Computed values

Formula  Symmetry  Method  Result
K2PbPuSe4  P2/m  r²SCAN+rVV10  size of the spin moment per plutonium atom with spin-orbit interaction included 4.03 μB
RbZn2NpCl8  R-3  r²SCAN+rVV10  size of the spin moment per neptunium atom with spin-orbit interaction included 3.56 μB; total spin moment (SOC included) 3.88 μB per formula unit
HfTiCoRh  F-43m  r2SCAN  size of the spin moment per cobalt atom with spin-orbit interaction included 1.57 μB; size of the spin moment per rhodium atom with spin-orbit interaction included 0.33 μB; total spin moment (SOC included) 1.75 μB per formula unit
Na2BiNi2O6  C2/m  r²SCAN+U  size of the spin moment per nickel atom with spin-orbit interaction included 1.45 μB